According to PBEsol, a (11-20)-oriented CuPt-ordered InSb0.5As0.5 surface (R3m) (4.4 Å film) has an average nearest-neighbor distance ⟨d_NN⟩ of 2.647 Å, a distance between the top and bottom atomic planes of the slab of 3.098 Å and a shortest nearest-neighbor distance of 2.594 Å. At the PBEsol level, a (11-20)-oriented NiAs-type PtSn surface (8.2 Å film) shows an average nearest-neighbor distance ⟨d_NN⟩ of 2.673 Å, a distance between the top and bottom atomic planes of the slab of 6.316 Å and a shortest nearest-neighbor distance of 2.644 Å. At the rev-vdW-DF2 level, a two-dimensional crystal of ordered GeS0.5Se0.5 (Pmc21) (3 layers) shows an average nearest-neighbor distance ⟨d_NN⟩ of 2.485 Å, a thickness t measured between outermost atomic centres of 13.40 Å and an average spacing between neighboring layers of 5.386 Å. According to PBEsol, a (11-20)-oriented ordered Hf0.5Zr0.5RuSb surface (R3m) (8.8 Å film) has an average nearest-neighbor distance ⟨d_NN⟩ of 2.597 Å, a distance between the top and bottom atomic planes of the slab of 6.928 Å and a shortest nearest-neighbor distance of 2.552 Å. According to PBEsol, a (110)-oriented TaRe2 surface (I4/mmm) (11.1 Å film) has an average nearest-neighbor distance ⟨d_NN⟩ of 2.638 Å, a distance between the top and bottom atomic planes of the slab of 9.093 Å and a shortest nearest-neighbor distance of 2.583 Å. At the PBE+D3(BJ) level, a sheet of InVSe4 (Pmn21) (1 layer) shows an average nearest-neighbor distance ⟨d_NN⟩ of 2.496 Å, a thickness t measured between outermost atomic centres of 3.266 Å, a unit-cell parameter a of 3.470 Å and a lattice parameter b of 6.578 Å. According to PBEsol, a (11-20)-oriented CsBrF6 surface (R-3) (4.0 Å film) has an average nearest-neighbor distance ⟨d_NN⟩ of 2.028 Å, a distance between the top and bottom atomic planes of the slab of 2.684 Å and a shortest nearest-neighbor distance of 1.882 Å. At the PBE+D3(BJ) level, a two-dimensional crystal of ordered WS1.5Se0.5 (Cm) (2 layers) shows an average nearest-neighbor distance ⟨d_NN⟩ of 2.428 Å, a thickness t measured between outermost atomic centres of 9.470 Å and an average spacing between neighboring layers of 6.160 Å. According to PBE, a (110)-oriented NbNO surface (I41md) (5.6 Å film) has an average nearest-neighbor distance ⟨d_NN⟩ of 1.878 Å, a distance between the top and bottom atomic planes of the slab of 4.792 Å and a shortest nearest-neighbor distance of 1.838 Å. At the LDA level, a (11-20)-oriented GaAl2P3 surface (P3m1) (3.8 Å film) shows an average nearest-neighbor distance ⟨d_NN⟩ of 2.270 Å, a distance between the top and bottom atomic planes of the slab of 2.315 Å and a shortest nearest-neighbor distance of 2.261 Å. At the r2SCAN+D3(BJ) level, a two-dimensional crystal of AlSe (C2/m) (3 layers) shows an average nearest-neighbor distance ⟨d_NN⟩ of 2.448 Å, a thickness t measured between outermost atomic centres of 14.40 Å and an average spacing between neighboring layers of 5.617 Å. At the PBE level, the (100) surface of D022-TiGa3 (I4/mmm) (5.7 Å film) shows an average nearest-neighbor distance ⟨d_NN⟩ of 2.717 Å, a distance between the top and bottom atomic planes of the slab of 3.982 Å and a shortest nearest-neighbor distance of 2.658 Å.